Calculated properties

At the r²SCAN+U level, orthorhombic Cu3VO6 (space group Cmc21, orthorhombic) shows a bulk modulus of 59 GPa.
According to r2SCAN, orthorhombic gallium monoxide (space group Amm2, orthorhombic) has a bulk modulus of 76 GPa.
At the r2SCAN level, tetragonal nickel(II) sulfide (space group P42/m, tetragonal) shows a bulk modulus of 128 GPa. In the lab, NiS (NiAs type, P63/mmc) shows a bulk modulus of 156 GPa (isothermal, powder XRD).
According to r²SCAN+U, orthorhombic CuZn2As2O6 (space group Pbam, orthorhombic) has a bulk modulus of 57 GPa.